HSE06, as a correction to r²SCAN+rVV10 predicts that the (110) surface of stannite CuZn2InS4 (space group I-42m) has an ionisation energy (IE) of the most stable crystal face calculated with HSE06 of 6.13 eV and a HSE06 electron affinity of 3.93 eV.

HSE06, as a correction to r²SCAN+rVV10 predicts that Zr2ON2(20-1) (space group C2/m, monoclinic) has an ionisation energy (IE) of the most stable crystal face calculated with HSE06 of 6.79 eV and a HSE06 electron affinity of 3.91 eV.

HSE06, as a correction to r²SCAN+rVV10 predicts that LiSbO2(010) (space group C2/c, monoclinic) has an ionisation energy (IE) of the most stable crystal face calculated with HSE06 of 5.59 eV and a HSE06 electron affinity of 2.70 eV.